DFT results

compound & space group & method & result \\
\hline
Nb$_3$Zr & P2/m, No. 10 & MACE-MPA-0 (machine-learned potential) & bulk modulus B 136 GPa \\
LiBSeTe & Pmm2, No. 25 & LAK & average DOS within approximately ±0.2 eV of the Fermi level 0.087 states/eV per atom \\